DFT results

compound & space group & system & functional & remark & result \\
\hline
monoclinic Ni₃Al₂Sb₂ & Cm & +2.4% shear strain between [001] and [010] & MACE-MPA-0 (machine-learned potential) & - & E(ε) − E(0) 1.741 meV atom⁻¹; shear stress 1.431 GPa \\
orthorhombic ordered CrW₀.₅Mo₀.₅N₂ & Pmm2 & -0.75% biaxial strain in the (001) plane & SevenNet-0 (machine-learned potential) & - & E(ε) − E(0) 2.188 meV atom⁻¹; direction-averaged in-plane stress σ_ip (positive for tension) -4.909 GPa \\
marcasite-type RuSb₂ & - & +1.2% biaxial strain in the (001) plane & PET-MAD-S 1.6+D3(BJ) (machine-learned potential) & - & E(ε) − E(0) 6.346 meV atom⁻¹; direction-averaged in-plane stress σ_ip (positive for tension) 3.901 GPa \\
rhombohedral PbCdTe₂ & R3̄m & +1% biaxial strain in the (11-20) plane, other dimensions held & PET-OMAD-S (machine-learned potential) & - & E(ε) − E(0) 1.900 meV atom⁻¹; direction-averaged in-plane stress σ_ip (positive for tension) 0.982 GPa \\
trigonal ordered W₀.₅Mo₀.₅SSe & P3m1 & +2.4% biaxial strain in the (0001) plane, other dimensions held & SevenNet-l3i5+D3(BJ) (machine-learned potential) & - & E(ε) − E(0) 15.02 meV atom⁻¹; direction-averaged in-plane stress σ_ip (positive for tension) 5.106 GPa \\
rutile GeO₂ & - & -0.75% uniaxial strain along [110] & rigid-ion Morse (force field) & - & E(ε) − E(0) 0.748 meV atom⁻¹; uniaxial stress (tension positive) -3.419 GPa \\
HfNbSeSTe2 & - & sheet, +1.2% uniaxial strain in its plane, at right angles to a shortest lattice vector & DFT (PBEsol) & - & E(ε) − E(0) 0.986 meV atom⁻¹; uniaxial stress as force per unit width (positive for tension) 0.682 N/m \\
rhombohedral ordered ScIn₀.₅Ga₀.₅O₃ & R3 & -2% biaxial strain in the (11-20) plane & DFT (PBEsol) & - & E(ε) − E(0) 8.126 meV atom⁻¹; direction-averaged in-plane stress σ_ip (positive for tension) -5.892 GPa \\
trigonal ordered Hf₀.₅Zr₀.₅O₂ & P3̄m1 & +4.5% shear strain between [1-100] and [11-20] & PBE+D3(BJ) & - & E(ε) − E(0) 12.21 meV atom⁻¹; shear stress 6.186 GPa \\
ZrMoN2 & P-6m2 & +4.5% shear strain between [1-100] and [11-20] & PET-MAD-S 1.6 (machine-learned potential) & - & E(ε) − E(0) 8.655 meV atom⁻¹; shear stress 5.751 GPa \\
hexagonal CaGa₂ & P6₃/mmc & +1% biaxial strain in the (0001) plane & PET-OMat-S (machine-learned potential) & - & E(ε) − E(0) 1.551 meV atom⁻¹; direction-averaged in-plane stress σ_ip (positive for tension) 1.139 GPa \\
cubic LiYCu₄ & F4̄3m & -2.25% uniaxial strain along [110] & MACE-MPA-0 (machine-learned potential) & - & E(ε) − E(0) 2.218 meV atom⁻¹; uniaxial stress (tension positive) -2.067 GPa \\
PtAsF & - & freestanding sheet, +0.75% uniaxial strain in its plane, at right angles to a shortest lattice vector & PET-OMat-S (machine-learned potential) & - & E(ε) − E(0) 0.196 meV atom⁻¹; uniaxial stress as force per unit width (positive for tension) 0.251 N/m \\
trigonal FePtNi & P3m1 & +2% biaxial strain in the (0001) plane & PET-OMat-S (machine-learned potential) & - & E(ε) − E(0) 11.68 meV atom⁻¹; direction-averaged in-plane stress σ_ip (positive for tension) 6.599 GPa \\
orthorhombic SiO₂ & Pna2₁ & +1.6% uniaxial strain along [001], other dimensions held & DFT (PBEsol) & - & E(ε) − E(0) 0.695 meV atom⁻¹; uniaxial stress (tension positive) 0.978 GPa \\
cubic perovskite CsCdF₃ & Pm3̄m & -2% biaxial strain in the (001) plane & DFT (PBEsol) & doubtful & E(ε) − E(0) 6.363 meV atom⁻¹ \\
Ta3N5 & Cmcm & +1.6% biaxial strain in the (001) plane & PET-OMat-S (machine-learned potential) & - & E(ε) − E(0) 9.632 meV atom⁻¹; direction-averaged in-plane stress σ_ip (positive for tension) 7.243 GPa \\
rhombohedral ScInGa₂O₆ & R3 & -0.75% biaxial strain in the (0001) plane & DFT (PBE) & - & E(ε) − E(0) 1.600 meV atom⁻¹; direction-averaged in-plane stress σ_ip (positive for tension) -2.765 GPa \\
monoclinic ordered In₀.₁₂₅Ga₀.₇₅Al₀.₁₂₅N & Pm & +1% biaxial strain in the (010) plane & DFT (PBEsol) & - & E(ε) − E(0) 2.681 meV atom⁻¹; direction-averaged in-plane stress σ_ip (positive for tension) 3.613 GPa \\
B2 AuZn & - & -1.2% biaxial strain in the (001) plane & DFT (PBEsol) & doubtful & E(ε) − E(0) 1.292 meV atom⁻¹ \\
monoclinic Pb₃Sn₃S₅Se & Cm & -4.5% biaxial strain in the (001) plane & DFT (PBEsol) & doubtful: the cells may differ in a second way, such as a distortion that only some of them made, so their differences needn't come from the stated change & E(ε) − E(0) 26.39 meV atom⁻¹ \\
rhombohedral Y₃InN₄ & R3̄m & +2.4% biaxial strain in the (0001) plane, other dimensions held & PET-OMat-S+D3(BJ) (machine-learned potential) & - & E(ε) − E(0) 19.56 meV atom⁻¹; direction-averaged in-plane stress σ_ip (positive for tension) 8.868 GPa \\
tetragonal ordered SnS₀.₅Se₀.₅ & P4/mmm & +1.6% uniaxial strain along [100] & WC & - & E(ε) − E(0) 1.186 meV atom⁻¹; uniaxial stress (tension positive) 0.740 GPa \\
trigonal ordered CdS₀.₅Te₀.₅ & P3m1 & +3% biaxial strain in the (0001) plane, other dimensions held & DFT (r2SCAN) & - & E(ε) − E(0) 16.94 meV atom⁻¹; direction-averaged in-plane stress σ_ip (positive for tension) 2.806 GPa \\
γ-GaSe & R3m & -1.6% biaxial strain in the (0001) plane & PBE+D3(BJ) & - & E(ε) − E(0) 4.848 meV atom⁻¹; direction-averaged in-plane stress σ_ip (positive for tension) -1.893 GPa \\
příbramite (CuSbSe₂) & - & +3% biaxial strain in the (001) plane, other dimensions held & DFT (r2SCAN) & - & E(ε) − E(0) 13.20 meV atom⁻¹; direction-averaged in-plane stress σ_ip (positive for tension) 2.826 GPa \\
zincblende AlP & F4̄3m & +3.38% shear strain between [110] and [001] & DFT-LDA & - & E(ε) − E(0) 4.404 meV atom⁻¹; shear stress 2.080 GPa \\
β-Sn₃N₄ & - & -0.75% uniaxial strain along [0001] & DFT (r2SCAN) & - & E(ε) − E(0) 0.628 meV atom⁻¹; uniaxial stress (tension positive) -1.681 GPa \\
Sb4Se3Te3 & - & sheet, +2.25% uniaxial strain along a shortest lattice vector & DFT (PBE) & - & E(ε) − E(0) 2.795 meV atom⁻¹; uniaxial stress as force per unit width (positive for tension) 1.303 N/m \\
monoclinic HfTaNb₄N₆ & Pm & -3.6% uniaxial strain along [010] & PET-OMAD-S (machine-learned potential) & - & E(ε) − E(0) 18.27 meV atom⁻¹; uniaxial stress (tension positive) -16.06 GPa \\
monoclinic ordered Mg₀.₂₅Cd₀.₅Zn₀.₂₅O & Pm & +1.6% biaxial strain in the (100) plane & MACE-MPA-0 (machine-learned potential) & - & E(ε) − E(0) 2.710 meV atom⁻¹; direction-averaged in-plane stress σ_ip (positive for tension) 1.803 GPa \\
MgSnZn2O4 & P-42m & -1.6% uniaxial strain along [001] & DFT (PBEsol) & - & E(ε) − E(0) 0.625 meV atom⁻¹; uniaxial stress (tension positive) -0.823 GPa \\